{"compound": "α-aluminum(III) oxide", "system": "aluminum-site zinc (Zn_Al)", "method": "DD-RSH-CAM", "remark": "a lower state may be missing; this method missed its lab check on levels", "FWHM at 300 K of the luminescence from electron capture by a centre of charge 0 [eV]": 0.87}
{"compound": "TiNBr3 on the N/Ti-terminated (100) surface of TiN", "method": "RPBE//rev-vdW-DF2", "remark": "the same calculation in rev-vdW-DF2 missed its lab check", "formation energy w.r.t. Ti(s) + HBr(g) + NH3(g) + H2(g) [eV]": -4.97}
{"compound": "initially bare InP(110), after adsorbing 6.1 HCl per nm²", "system": "1.47 nm² cell", "method": "r2SCAN+rVV10", "remark": "a rebuilt layer, which a real surface needn't reach; this method missed its lab check on level shifts", "valence-band maximum (VBM) of the upper half-slab on the absolute vacuum scale [eV]": -6.52, "E_LUMO − E_vac for the upper half of the slab [eV]": -4.72}
{"compound": "gas-phase dissociative ionization e⁻ + tBuCHO → CH3C(CH2)(CH3)CHO + H⁺ + 2 e⁻", "system": "parent molecule: 2,2-dimethylpropanal", "method": "PBE0-D3(BJ)//ωB97X-D3(BJ)", "E_th (thermochemical, 0 K) [eV]": 17.78}
{"compound": "two-atom system of uncharged Be and Br in free space", "system": "lowest state found, impact parameter b = 0, vs. E_cm", "method": "scalar-relativistic LDA", "remark": "not checked against measurements", "distance of closest approach r_0 at E = 1 eV [Å]": 1.409, "distance of closest approach r_0 at E = 3 eV [Å]": 1.348, "distance of closest approach r_0 at E = 10 eV [Å]": 1.211, "distance of closest approach r_0 at E = 30 eV [Å]": 1.011, "distance of closest approach r_0 at E = 100 eV [Å]": 0.734, "distance of closest approach r_0 at E = 300 eV [Å]": 0.518}
{"compound": "GaN (gallium mononitride)", "space_group": "No. 186", "system": "WZ, [0001] compression, other σ_ij = 0", "method": "r2SCAN", "energy increase ΔE over the unstrained state at 0.8% compressive strain [meV atom⁻¹]": 0.9, "energy increase ΔE over the unstrained state at 2% compressive strain [meV atom⁻¹]": 5.2, "energy increase ΔE over the unstrained state at 4% compressive strain [meV atom⁻¹]": 20.7, "energy increase ΔE over the unstrained state at 6% compressive strain [meV atom⁻¹]": 46.2, "energy increase ΔE over the unstrained state at 8% compressive strain [meV atom⁻¹]": 81.0, "energy increase ΔE over the unstrained state at 10% compressive strain [meV atom⁻¹]": 123.7}
{"compound": "one boron atom incorporated on the silicon sublattice of ScSi at 2.1 Å below the scandium-terminated (010) face", "system": "axes c < a < b", "method": "rev-vdW-DF2", "remark": "this method missed its lab check on pure metals; run without spin, though it may be magnetic", "substitution energy of B for Si (B referenced to gas-phase BH3 minus 3/2 H2, Si to solid Si) [eV]": -0.12}
{"compound": "reaction 2 NiAl(s) + Al(CH3CH(CH2)CH3)3(g) → Ni2Al3(s) + 21/4 C(s) + 27/4 CH4(g)", "method": "rev-vdW-DF2", "remark": "this method missed its lab check, putting depositions too far uphill", "reaction energy (electronic) [eV]": -3.13, "reaction free energy at 200 °C with each gas at 1 bar [eV]": -6.94, "reaction free energy at 300 °C with each gas at 1 bar [eV]": -7.64, "reaction free energy at 400 °C with each gas at 1 bar [eV]": -8.32}
{"compound": "SiCl2(ads) → SiCl(ads) + Cl(ads) on CoSi(100) with mixed Co/Si termination", "method": "rev-vdW-DF2", "remark": "this method missed its lab check; the saddle has no imaginary mode on a rigid slab", "energy barrier for the surface reaction from the adsorbed initial state [eV]": 0.23, "energy of the activated complex relative to the reactant in the gas phase [eV]": -2.19}
{"compound": "HfO2", "space_group": "Pca21", "system": "interstitial H, in its lowest form at each charge", "method": "HSE06", "remark": "not checked against measurements", "relaxation volume (charge state +1, electron reservoir at the VBM) [Å³]": 1.8, "V_rel (q = +1, E_F = CBM) [Å³]": 3.2, "sensitivity of the defect formation energy to biaxial tensile strain in the (001) plane, charge state +1, electron chemical potential at the VBM [meV/%]": -29, "first derivative of the defect formation energy with respect to tensile strain, [100] uniaxial stress, q = +1, Fermi level pinned at the top of the valence band [meV/%]": -32}
{"compound": "Zr_ad on free-standing ML 2H-WS2", "method": "r2SCAN+rVV10", "remark": "the same atoms are lower as another defect; not checked against measurements", "formation enthalpy of the neutral defect relative to hcp Zr [eV]": 3.71}
{"compound": "aminobenzene on an otherwise adsorbate-free Ti(0001) facet", "system": "not dissociated, surface concentration 0.84E14 cm-2", "method": "r2SCAN+rVV10", "remark": "the slab's magnetism is unchecked; the slab's magnetism is probably much exaggerated", "shortest bond length between an C atom of the adsorbate and an Ti atom of the surface [Å]": 2.22, "shortest bond length between an N atom of the adsorbate and an Ti atom of the surface [Å]": 2.27, "largest change in C–C bond distance upon adsorption [Å]": 0.141, "maximum change in C–N bond length upon adsorption [Å]": 0.070, "maximum change in C–H bond length upon adsorption [Å]": 0.021}
{"compound": "Ce-alloyed polar Pca2₁ ZrO2 with Ce on 6.25% of cation sites", "system": "(111)-oriented film, ε = +1% (biaxial), one Zr30Ce2O64 special quasirandom structure, monodomain, x1 along the long cell axis, x3 along P referenced to fluorite", "method": "r2SCAN+rVV10", "electronic (clamped-ion) part of the piezoelectric coefficient e33 [C m⁻²]": 0.65, "internal-strain contribution to the piezoelectric constant e33 [C m⁻²]": -2.27, "clamped-ion elastic constant C33 [GPa]": 408}
{"compound": "Si DB with Si_2O backbonding near the interface of HfO2/SiO2/Si(001)", "system": "0.6 Å into the Si from interface 1, the upper (001) face of Si against SiO2, total charge 0, reaction: Si• + HCl → Si-Cl + H", "method": "HSE06", "remark": "one path at one site in one model; the released atom ends up bonded, not free; not checked against measurements", "energy change from the isolated neutral dangling bond and gaseous HCl to the initial state [eV]": 0.79, "E_TS relative to neutral DB + HCl(g) [eV]": 1.32, "reaction energy from isolated reactants to isolated products [eV]": 0.74}
{"compound": "amorphous In-Ga-O with In:Ga = 1:1", "system": "O atom (neighbours Ga at 1.89 Å (which has 5 O), In at 2.02 Å (6 O), In at 2.19 Å (5 O)), melt-quench model no. 1, without defects, 1 eV smearing, energy calibration from the experimental ZnO peak position", "method": "r2SCAN with a full core hole", "remark": "not checked against measurements; a learned potential made the glass", "O K-edge XAS peak cross-section (1st of 3 peaks) [Mb]": 0.98, "oxygen K-edge photoabsorption cross section at peak 2 of 3 [Mb]": 0.63, "peak absorption cross section σ_peak at the oxygen K edge (3rd peak out of 3) [Mb]": 0.65}
{"compound": "amorphous In-Ga-Zn-O (In:Ga:Zn = 10:1:1)", "system": "In atom (neighbours O at 2.06, 2.09, 2.10 and 2.18 Å; nearest metal In at 3.20 Å; 2.05 Å from the defect) at an O vacancy (charge +1; the missing O was bonded to 3 In; nearest metals In at 1.7 Å, In at 2.1 Å, In at 2.7 Å, In at 3.0 Å and In at 3.5 Å)", "method": "HSE06 on r2SCAN geometries", "remark": "a learned potential made the glass; the structure isn't a minimum in HSE06; this form is never the stable one in HSE06", "site-projected s spin magnetisation (PAW sphere) [electrons]": 0.015, "p component of the local spin magnetization in the PAW sphere [electrons]": 0.031, "local d spin magnetization in the PAW sphere [electrons]": 0.013}
{"compound": "rutile TiO2 with 1 Ge for Ti in 8 formula units", "system": "(101) film clamped to the lattice of IrO2, space group P-1", "method": "LDA", "remark": "not checked against measurements", "strain energy relative to the unstrained cell [meV per formula unit]": 5.2, "mean biaxial stress (negative if compressive) [GPa]": -1.5, "in-plane strain ε_∥ applied via the basal lattice parameter (> 0 for tension) [%]": -2.05, "strain applied to the film plane via the c lattice parameter (tension positive) [%]": 7.67}
{"compound": "aqueous-phase oxidation of Ga(OH)2(H2O)-AsH2 (a model cluster for GaAs) with H2O2 at the Ga-As bond", "system": "2 additional explicit water molecules, 1 M etchant, stepwise oxidation", "method": "ωB97M-V/SMD//B3LYP-D4", "remark": "this method missed its lab check; the change with temperature is unreliable; B3LYP-D4 and ωB97M-V disagree, so the saddle may be misplaced; probably too high, as this functional overestimates saddles with a long O-O bond; the metal has fewer neighbors than in many solids, so may react far more easily than its film; the metal may hold too few waters; ωB97M-V's barriers on metals are below measured ones", "Gibbs free energy barrier at 80 °C (largest rise from the reactants or any preceding minimum) [kJ/mol]": 120.6, "lg(k/s⁻¹) per bond from Eyring theory at 80 °C and c(etchant) = 1 mol/L": -5.0}
{"compound": "c-boron nitride", "system": "boron self-interstitial (B_i), charge 0, spin 1/2, about C2v symmetry, nucleus: B with 1 N at 1.28 Å and 2 B at 1.55 Å, part of the defect, 1.28 Å from the atom with the most spin", "method": "HSE06", "remark": "in a test radical the isotropic part was over 25% off the all-electron value", "smallest-magnitude principal value of the ¹¹B hyperfine tensor [MHz]": -12.8, "¹¹B principal hyperfine component A_2 (intermediate in magnitude) [MHz]": -60.6, "largest-magnitude principal value of the ¹¹B hyperfine tensor [MHz]": -68.4, "core spin-polarisation contribution to the ¹¹B Fermi contact term [MHz]": -19.4}
{"compound": "Ge monovacancy in free-standing puckered GeS monolayer", "method": "rev-vdW-DF2", "remark": "such values missed their lab check", "trap level E_t − E_v (0/2-) [eV]": 1.14, "trap depth E_c − E_t (0/2-) [eV]": 0.52, "absolute (0/-2) transition level (vacuum level = 0) [eV]": -4.02}
{"compound": "alpha-TeO2", "space_group": "P41212", "system": "C on Te's site", "method": "r2SCAN", "remark": "this charge state isn't settled", "nearest-neighbour C–O distance, charge state +2 [Å]": 1.25, "C off-site displacement, q = +2 [Å]": 0.57, "nearest-neighbour C–O distance, charge state 0 [Å]": 1.25, "C off-site displacement, q = 0 [Å]": 1.31, "nearest-neighbour C–O distance, charge state -2 [Å]": 1.24, "C off-site displacement, q = -2 [Å]": 1.25}
{"compound": "bare W(110) vs. amorphous Si3N4 (4.3 nm⁻² NH2, 4.3 nm⁻² NH)", "system": "initial uptake of Mo(CO)6 after the inhibitor acetylacetone (enol) (100 Pa; a full layer wherever it stays), 10 Pa precursor partial pressure", "method": "transition-state theory on r2SCAN+rVV10 (no better than guessing on published processes)", "remark": "this method missed its lab check on sticking probabilities; first steps on ideal surfaces, not a film's selectivity; one patch of a glass that a learned potential made; the limits are for a further step that takes 1 s or no time; the slab has a lower form; this approach missed its lab check on selectivity; uptake on W(110) is rough", "lower limit of the common logarithm of the W(110)-to-Si3N4 uptake-rate ratio at 350 °C": -9.7, "maximum log10 ratio of uptake rates, W(110) over Si3N4, at 350 °C (upper bound)": -7.5}
{"compound": "Si (elemental silicon)", "system": "complex formed by a substitutional gallium impurity and a substitutional zinc impurity (Ga_Si–Zn_Si), charge 0, spin 1/2, about Cs symmetry, nucleus: Si with 3 Si at 2.34 to 2.37 Å and 1 Ga at 2.38 Å, 4.53 Å from the atom with the most spin, mean of 2 alike", "method": "r2SCAN on HSE06 geometries", "remark": "probably depends on the cell's size", "local spin population from Voronoi analysis [electrons]": 0.018}
{"compound": "antiparallel bilayer PtS2 halfway between the AbC AcB and AbC BaC stackings", "system": "compressive normal stress of 2 GPa across the layers, letters run bottom to top, capital letters denote anions", "method": "rev-vdW-DF2", "remark": "not checked against measurements; sensitive to the choice of valence shells", "enthalpy relative to the AbC AcB stacking configuration [meV per unit cell]": 42.78, "interlayer gap Δz between the interfacial atomic planes [Å]": 2.696}